Relaxed structures from a DFT study of Si on Ga's site at the Ga core of the perfect 60° dislocation in GaP (F-43m)

They can include metastable forms and reference structures, such as a clean host or a free molecule. Learned potentials proposed many of the starting structures, and made any amorphous part.

The defect in the dipole's cell (Ga287P288Si, charge +1), relaxed in r2SCAN:
576
Lattice="18.2202 -18.9769 -0.8794 21.7806 18.9769 0.4988 0 0 15.4207" pbc="T T T"
P 23.853 -0.411 -0.228
P 22.123 -3.562 0.002
Ga 17.618 -2.768 -0.014
Ga 24.338 -2.756 0.005
P 20.07 -6.72 0.145
Ga 22.287 -5.931 0.126
P 15.468 -3.609 0.069
P 19.853 -16.209 0.192
Ga 15.52 -15.412 0.245
Ga 22.145 -15.413 0.191
P 22.301 -13.039 0.218
Ga 24.575 -12.279 0.236
Ga 17.876 -12.244 0.245
P 17.909 -9.885 0.246
P 24.623 -9.881 0.214
Ga 20.127 -9.086 0.204
P 26.88 -6.65 0.19
Ga 15.634 -5.956 0.203
P 29.166 -3.295 0.174
P 15.657 -13.055 0.303
Ga 26.877 -9.077 0.253
Ga 29.132 -5.765 0.254
P 10.66 -0.659 0.268
Ga 13.523 -9.127 0.359
P 13.466 -6.799 0.361
Ga 11.185 -2.927 0.387
P 11.316 -9.911 0.481
Ga 31.616 -2.651 0.468
Ga 9.107 -6.13 0.588
P 38.894 -0.42 0.637
P 6.886 -6.786 0.693
P 9.096 -3.844 0.708
P 32.261 -0.323 0.703
Ga 34.575 0.418 0.664
Ga 4.982 -2.751 0.844
P 35.074 2.755 0.804
Ga 33.142 6.757 0.92
P 5.52 -0.432 1.037
Ga 7.87 0.297 1.044
Ga 1.177 0.422 1.011
Si 30.89 3.81 0.982
P 30.896 6.039 1.021
P 8.489 2.63 1.107
P 28.801 3.037 1.105
Ga 28.665 9.881 1.123
Ga 10.911 3.316 1.231
P 10.881 5.773 1.212
Ga 26.486 6.817 1.195
P 13.133 9.084 1.233
P 26.459 9.136 1.215
P 24.333 5.953 1.305
Ga 13.125 6.656 1.282
P 19.873 9.081 1.33
Ga 15.387 9.876 1.303
Ga 22.087 9.888 1.306
P 22.145 12.248 1.336
P 15.45 12.271 1.309
Ga 24.361 13.067 1.297
P 15.623 2.727 1.41
P 22.317 2.753 1.45
Ga 17.836 3.544 1.438
Ga 24.46 3.607 1.362
P 17.693 5.916 1.358
Ga 19.909 6.715 1.354
Ga 17.721 13.034 1.352
P 17.917 15.404 1.413
P 24.533 15.422 1.376
Ga 20.205 16.213 1.421
P 13.863 -0.513 1.496
Ga 16.011 0.369 1.593
P 20.528 -0.421 1.677
P 27.169 -0.32 1.694
Ga 22.694 0.407 1.66
P 18.759 -3.571 1.935
Ga 20.945 -2.768 1.9
P 25.579 -3.503 1.976
Ga 14.347 -2.81 1.977
Ga 27.835 -2.653 2.031
Ga 29.084 0.87 1.965
Ga 18.791 -15.403 2.128
Ga 21.199 -12.244 2.147
P 21.246 -9.872 2.134
Ga 23.487 -9.088 2.131
P 16.747 -6.739 2.131
P 23.452 -6.703 2.069
Ga 18.938 -5.93 2.064
Ga 25.689 -5.893 2.094
P 16.541 -16.231 2.163
P 18.956 -13.04 2.166
Ga 14.615 -12.23 2.244
P 27.998 -9.918 2.199
Ga 16.814 -9.089 2.177
P 30.266 -6.616 2.212
P 14.616 -9.895 2.273
Ga 12.373 -6.03 2.305
P 12.256 -3.712 2.292
Ga 10.231 -9.156 2.434
Ga 32.554 -5.888 2.353
P 32.712 -3.495 2.405
P 10.203 -6.855 2.488
Ga 35.063 -2.756 2.466
Ga 5.844 -5.969 2.645
P 35.574 -0.418 2.585
Ga 37.866 0.403 2.573
P 5.932 -3.633 2.746
Ga 8.144 -2.97 2.676
Ga 31.37 0.684 2.653
Ga 34.118 3.665 2.731
P 31.88 2.996 2.807
P 34.185 5.983 2.834
P 2.206 -0.399 2.934
P 8.765 -0.705 2.997
Ga 4.501 0.41 2.963
P 5.011 2.749 2.997
Ga 7.365 3.473 3.03
P 7.466 5.872 3.05
Ga 29.793 6.826 2.99
P 29.781 9.131 3.018
Ga 27.653 3.779 3.085
P 27.599 6.08 3.106
Ga 9.751 6.624 3.119
Ga 12.008 9.921 3.141
P 12.172 2.61 3.196
P 14.303 5.886 3.232
Ga 23.223 6.743 3.238
P 16.518 9.081 3.239
P 23.183 9.095 3.226
Ga 25.374 9.916 3.16
P 25.413 12.254 3.208
Ga 12.617 0.239 3.314
P 25.583 2.805 3.286
Ga 14.407 3.494 3.298
P 21.037 5.924 3.286
Ga 16.54 6.697 3.273
Ga 18.757 9.869 3.258
P 18.823 12.241 3.277
Ga 21.064 13.044 3.273
P 21.26 15.406 3.339
Ga 23.509 16.24 3.319
P 19.003 2.75 3.389
Ga 21.187 3.563 3.363
P 17.194 -0.425 3.567
P 23.853 -0.412 3.627
Ga 19.367 0.396 3.565
Ga 25.981 0.48 3.584
Ga 17.619 -2.765 3.841
P 15.47 -3.604 3.924
P 22.123 -3.563 3.856
Ga 24.337 -2.757 3.861
P 19.852 -16.21 4.048
Ga 22.144 -15.413 4.047
P 20.069 -6.72 4
P 26.88 -6.649 4.045
Ga 22.286 -5.932 3.981
P 29.165 -3.291 4.031
Ga 15.496 -15.413 4.095
P 22.301 -13.04 4.074
Ga 24.575 -12.279 4.091
Ga 17.872 -12.246 4.1
P 17.908 -9.886 4.1
P 24.623 -9.881 4.069
Ga 20.125 -9.087 4.058
Ga 26.877 -9.076 4.108
Ga 15.638 -5.95 4.058
Ga 29.132 -5.762 4.109
P 10.66 -0.659 4.125
P 15.653 -13.056 4.159
Ga 13.532 -9.113 4.216
P 13.472 -6.788 4.216
Ga 11.185 -2.927 4.242
P 11.333 -9.89 4.339
Ga 31.613 -2.629 4.32
Ga 9.108 -6.131 4.443
P 6.887 -6.792 4.544
P 38.891 -0.419 4.493
Ga 34.562 0.427 4.521
P 9.096 -3.844 4.563
P 32.243 -0.291 4.557
Ga 4.983 -2.75 4.699
P 35.039 2.764 4.65
Ga 30.889 3.83 4.828
Ga 33.13 6.78 4.785
P 5.521 -0.432 4.892
Ga 7.872 0.297 4.9
Ga 1.175 0.422 4.867
P 30.903 6.117 4.883
P 8.489 2.63 4.963
P 28.751 2.994 4.97
Ga 28.67 9.873 4.975
Ga 10.911 3.316 5.087
P 10.881 5.773 5.067
Ga 13.125 6.657 5.137
Ga 26.49 6.814 5.059
P 13.133 9.084 5.088
P 26.462 9.134 5.07
Ga 24.467 3.604 5.216
P 17.694 5.916 5.214
P 24.335 5.952 5.16
Ga 19.909 6.715 5.21
P 19.873 9.081 5.186
Ga 15.387 9.877 5.159
Ga 22.087 9.888 5.162
P 22.145 12.249 5.192
P 15.45 12.272 5.165
Ga 17.721 13.035 5.208
Ga 24.361 13.068 5.153
P 24.533 15.422 5.232
P 15.623 2.728 5.265
P 22.32 2.753 5.302
Ga 17.836 3.545 5.293
P 17.916 15.406 5.269
Ga 20.204 16.214 5.276
P 13.864 -0.511 5.351
Ga 16.012 0.37 5.447
P 20.528 -0.421 5.531
Ga 22.694 0.406 5.515
P 27.159 -0.341 5.555
P 18.76 -3.571 5.79
P 25.573 -3.513 5.832
Ga 14.348 -2.808 5.832
Ga 20.946 -2.768 5.755
Ga 29.068 0.86 5.832
P 23.448 -6.708 5.924
Ga 18.938 -5.93 5.92
Ga 25.684 -5.899 5.95
Ga 27.826 -2.661 5.888
P 16.527 -16.229 6.013
Ga 18.782 -15.404 5.98
P 18.953 -13.041 6.021
Ga 21.196 -12.246 6.001
P 21.244 -9.874 5.988
Ga 16.814 -9.089 6.033
Ga 23.485 -9.091 5.986
P 16.748 -6.739 5.986
Ga 14.606 -12.233 6.101
P 14.618 -9.896 6.128
P 27.998 -9.917 6.054
P 30.265 -6.614 6.067
P 12.257 -3.709 6.148
Ga 12.375 -6.027 6.161
Ga 32.552 -5.879 6.205
Ga 10.23 -9.152 6.289
P 10.204 -6.851 6.345
P 32.708 -3.484 6.257
Ga 35.06 -2.749 6.321
P 35.567 -0.412 6.44
Ga 37.859 0.405 6.428
Ga 5.846 -5.971 6.498
Ga 8.144 -2.971 6.531
Ga 31.36 0.699 6.539
P 5.933 -3.635 6.6
Ga 34.103 3.652 6.61
P 31.901 2.969 6.711
P 34.18 5.976 6.688
P 2.204 -0.399 6.789
Ga 4.5 0.409 6.818
Ga 29.801 6.844 6.836
P 8.763 -0.705 6.853
P 5.009 2.748 6.853
Ga 7.364 3.473 6.886
Ga 27.647 3.764 6.922
P 7.466 5.871 6.905
P 29.777 9.147 6.885
P 27.61 6.072 6.961
Ga 9.751 6.624 6.974
Ga 12.008 9.923 6.996
Ga 25.377 9.915 7.015
P 12.173 2.611 7.052
P 25.572 2.804 7.15
P 14.303 5.887 7.087
P 21.038 5.924 7.141
Ga 16.54 6.698 7.129
Ga 23.225 6.741 7.093
P 16.518 9.083 7.095
P 23.185 9.094 7.081
Ga 18.757 9.87 7.114
P 18.823 12.242 7.133
P 25.414 12.253 7.063
Ga 21.064 13.044 7.129
Ga 12.619 0.24 7.169
P 19.004 2.75 7.243
Ga 14.409 3.495 7.154
Ga 21.189 3.563 7.217
P 21.259 15.407 7.195
Ga 23.508 16.24 7.175
P 17.194 -0.425 7.421
Ga 19.367 0.396 7.42
Ga 25.976 0.479 7.437
P 23.848 -0.415 7.483
P 22.121 -3.565 7.712
Ga 17.62 -2.765 7.696
Ga 24.335 -2.759 7.716
Ga 22.285 -5.934 7.836
P 15.471 -3.604 7.779
P 19.843 -16.209 7.903
Ga 22.139 -15.414 7.902
P 22.299 -13.04 7.929
Ga 24.573 -12.28 7.946
P 24.622 -9.882 7.924
Ga 20.125 -9.087 7.914
P 20.068 -6.721 7.855
P 26.879 -6.651 7.901
Ga 15.639 -5.95 7.913
P 29.164 -3.295 7.887
Ga 15.503 -15.414 7.959
P 15.653 -13.056 8.014
Ga 17.871 -12.246 7.956
P 17.908 -9.886 7.956
Ga 26.876 -9.078 7.963
Ga 29.131 -5.762 7.965
P 10.661 -0.657 7.978
Ga 13.531 -9.113 8.069
P 13.472 -6.788 8.071
Ga 11.186 -2.925 8.098
P 11.333 -9.891 8.192
Ga 31.614 -2.633 8.182
Ga 9.108 -6.128 8.299
P 38.887 -0.416 8.348
P 6.886 -6.784 8.404
P 9.097 -3.842 8.419
P 32.243 -0.307 8.423
Ga 34.557 0.428 8.381
P 35.057 2.761 8.519
Ga 4.984 -2.754 8.554
Ga 33.125 6.777 8.634
P 5.52 -0.435 8.747
Ga 1.171 0.423 8.722
Ga 30.904 3.817 8.682
P 30.901 6.109 8.733
Ga 7.87 0.296 8.755
P 8.489 2.629 8.818
P 28.752 3 8.821
Ga 28.667 9.884 8.835
Ga 10.912 3.316 8.941
P 10.881 5.774 8.922
Ga 26.494 6.81 8.905
P 13.133 9.085 8.943
P 26.463 9.132 8.925
P 24.337 5.951 9.015
Ga 13.125 6.657 8.992
P 19.874 9.081 9.04
Ga 15.386 9.881 9.013
Ga 22.089 9.887 9.016
P 22.147 12.248 9.046
P 15.447 12.278 9.019
Ga 24.363 13.067 9.007
P 15.625 2.728 9.121
Ga 17.84 3.545 9.149
Ga 24.46 3.603 9.072
P 17.695 5.916 9.069
Ga 19.91 6.714 9.065
Ga 17.72 13.039 9.062
P 17.913 15.41 9.124
P 24.534 15.421 9.086
Ga 20.202 16.217 9.131
P 13.864 -0.511 9.207
P 22.315 2.752 9.16
Ga 16.013 0.37 9.303
P 20.526 -0.422 9.387
P 27.159 -0.342 9.407
Ga 22.691 0.405 9.37
P 18.759 -3.571 9.645
Ga 20.945 -2.769 9.61
P 25.573 -3.514 9.687
Ga 14.349 -2.808 9.688
Ga 27.825 -2.661 9.741
Ga 29.066 0.866 9.675
Ga 18.781 -15.405 9.841
P 21.244 -9.874 9.844
Ga 23.485 -9.091 9.842
P 16.747 -6.739 9.841
P 23.448 -6.708 9.779
Ga 18.938 -5.931 9.775
Ga 25.684 -5.9 9.805
P 16.527 -16.229 9.879
P 18.953 -13.041 9.876
Ga 21.196 -12.246 9.857
P 27.997 -9.918 9.909
Ga 16.814 -9.09 9.888
P 30.265 -6.615 9.922
Ga 14.605 -12.234 9.954
P 14.617 -9.897 9.982
Ga 12.375 -6.027 10.015
P 12.258 -3.71 10.003
Ga 10.23 -9.152 10.14
Ga 32.552 -5.881 10.064
P 32.708 -3.486 10.12
P 10.204 -6.851 10.2
Ga 35.058 -2.749 10.179
P 35.565 -0.411 10.299
Ga 37.858 0.405 10.286
Ga 5.846 -5.973 10.359
Ga 8.144 -2.971 10.387
Ga 31.354 0.695 10.395
P 5.933 -3.636 10.458
Ga 34.1 3.65 10.465
P 34.18 5.975 10.539
P 2.205 -0.399 10.642
P 31.898 2.966 10.59
P 8.762 -0.706 10.709
Ga 4.5 0.409 10.671
P 5.009 2.748 10.705
Ga 7.364 3.473 10.739
Ga 29.801 6.843 10.676
P 29.777 9.146 10.74
Ga 27.646 3.765 10.762
P 7.466 5.871 10.76
P 27.61 6.073 10.814
Ga 9.751 6.624 10.829
P 12.172 2.61 10.907
P 14.303 5.887 10.942
Ga 23.226 6.741 10.947
P 16.518 9.082 10.948
P 23.186 9.094 10.937
Ga 12.007 9.922 10.851
Ga 25.377 9.915 10.868
P 25.414 12.253 10.919
Ga 12.619 0.239 11.024
P 25.573 2.805 11.005
Ga 14.408 3.495 11.008
P 21.038 5.923 10.997
Ga 16.54 6.698 10.983
Ga 18.757 9.87 10.967
P 18.823 12.242 10.985
Ga 21.064 13.044 10.982
P 21.259 15.407 11.047
Ga 23.509 16.24 11.028
P 19.006 2.751 11.101
Ga 21.192 3.563 11.077
P 17.195 -0.425 11.277
P 23.848 -0.416 11.337
Ga 19.367 0.396 11.276
Ga 25.974 0.478 11.284
P 15.471 -3.604 11.634
P 22.121 -3.565 11.567
Ga 17.62 -2.766 11.551
Ga 24.335 -2.76 11.57
P 20.068 -6.722 11.711
Ga 22.285 -5.934 11.691
P 29.164 -3.295 11.741
P 19.853 -16.21 11.756
Ga 15.493 -15.413 11.822
Ga 22.145 -15.413 11.756
P 22.301 -13.04 11.783
Ga 24.574 -12.28 11.801
Ga 17.872 -12.247 11.811
P 17.907 -9.887 11.812
P 24.623 -9.882 11.779
Ga 20.125 -9.088 11.769
Ga 26.877 -9.078 11.818
P 26.879 -6.651 11.756
Ga 15.639 -5.95 11.768
Ga 29.131 -5.764 11.82
P 10.661 -0.659 11.833
P 15.653 -13.056 11.868
Ga 13.532 -9.113 11.923
P 13.472 -6.788 11.926
P 11.333 -9.89 12.045
Ga 11.185 -2.927 11.953
Ga 31.612 -2.63 12.044
Ga 9.108 -6.131 12.154
P 38.893 -0.42 12.2
Ga 34.555 0.427 12.24
P 6.888 -6.793 12.264
P 9.096 -3.844 12.275
P 32.238 -0.292 12.292
Ga 4.982 -2.751 12.409
P 35.035 2.764 12.388
Ga 30.889 3.827 12.539
Ga 33.129 6.78 12.481
P 5.519 -0.433 12.602
Ga 7.868 0.297 12.61
Ga 1.176 0.422 12.576
P 30.902 6.115 12.581
P 8.488 2.629 12.673
P 28.746 3.001 12.672
Ga 28.672 9.871 12.694
Ga 10.911 3.316 12.796
P 10.881 5.773 12.777
Ga 13.125 6.657 12.847
Ga 26.49 6.816 12.751
P 13.132 9.084 12.798
P 26.462 9.135 12.781
Ga 24.474 3.604 12.932
P 17.694 5.916 12.923
P 24.337 5.952 12.872
Ga 19.909 6.715 12.92
P 19.873 9.081 12.895
Ga 15.387 9.876 12.868
Ga 22.087 9.888 12.87
P 22.145 12.248 12.901
P 15.45 12.271 12.874
Ga 17.722 13.035 12.917
Ga 24.361 13.067 12.862
P 24.533 15.422 12.941
P 15.623 2.727 12.976
P 22.326 2.754 13.021
Ga 17.836 3.544 13.003
P 17.917 15.405 12.977
Ga 20.205 16.214 12.985
P 13.863 -0.513 13.062
P 20.528 -0.421 13.243
Ga 16.012 0.369 13.158
Ga 22.694 0.406 13.225
P 27.155 -0.347 13.257
P 18.759 -3.571 13.501
P 25.572 -3.514 13.542
Ga 14.347 -2.81 13.543
Ga 20.946 -2.768 13.465
Ga 29.054 0.866 13.519
P 23.448 -6.708 13.634
Ga 18.938 -5.93 13.63
Ga 27.825 -2.666 13.595
P 16.542 -16.232 13.725
Ga 18.792 -15.404 13.691
P 18.956 -13.041 13.731
Ga 21.198 -12.245 13.712
P 21.245 -9.873 13.699
Ga 16.814 -9.089 13.744
Ga 23.486 -9.091 13.697
P 16.747 -6.739 13.696
Ga 25.684 -5.901 13.659
Ga 14.614 -12.231 13.809
P 14.616 -9.896 13.838
P 27.997 -9.918 13.764
P 30.266 -6.617 13.777
Ga 12.374 -6.029 13.87
Ga 32.554 -5.889 13.916
P 12.256 -3.712 13.859
Ga 10.232 -9.155 13.993
P 32.714 -3.497 13.968
Ga 35.064 -2.756 14.031
P 10.203 -6.854 14.056
P 35.579 -0.419 14.146
Ga 37.868 0.402 14.138
Ga 5.844 -5.969 14.21
Ga 8.144 -2.971 14.241
P 5.932 -3.633 14.312
Ga 31.327 0.687 14.272
Ga 34.102 3.664 14.343
P 34.183 5.982 14.39
P 2.206 -0.399 14.498
Ga 4.5 0.41 14.528
P 31.861 2.998 14.502
Ga 29.797 6.824 14.522
P 8.763 -0.705 14.563
P 5.011 2.749 14.561
Ga 7.364 3.473 14.595
Ga 27.66 3.786 14.608
P 7.466 5.871 14.615
P 29.783 9.128 14.606
P 27.602 6.086 14.669
Ga 9.751 6.624 14.685
Ga 12.008 9.921 14.706
Ga 25.374 9.916 14.723
P 12.172 2.61 14.762
P 14.303 5.886 14.797
Ga 16.54 6.697 14.838
Ga 23.224 6.743 14.801
P 16.518 9.081 14.804
P 23.183 9.095 14.791
Ga 18.757 9.869 14.823
P 18.823 12.24 14.841
P 25.413 12.254 14.774
Ga 21.064 13.044 14.838
Ga 12.618 0.239 14.88
P 25.596 2.81 14.874
Ga 14.407 3.494 14.863
Ga 21.187 3.563 14.929
P 21.037 5.924 14.852
P 21.26 15.406 14.903
Ga 23.509 16.239 14.884
P 19.003 2.749 14.954
P 17.193 -0.428 15.133
Ga 19.366 0.395 15.131
Ga 25.981 0.482 15.14
